Simulation summary

r²SCAN on HSE06 geometries run on wurtzite AlN (space group P63mc), Ge on Al's site next to a vacancy of N, charge -1, spin 1/2, about Cs symmetry, nucleus: Al with 4 N at 1.89 to 1.90 Å, 3.27 Å from the atom with the most spin, mean of 2 alike (remark: this charge is never the stable one; the sign means little, as η is near 1) finished: ²⁷Al C_Q = -1.86 MHz
PBEsol on HSE06 geometries run on α-Al2O3, Zr_Al-Cl_O, charge +1, spin 1/2, about C1 symmetry, nucleus: Al with 6 O at 1.80 to 1.99 Å, 3.18 Å from the atom with the most spin finished: ²⁷Al C_Q = -4.04 MHz, net unpaired spin inside the atomic Voronoi polyhedron = 0.007 electrons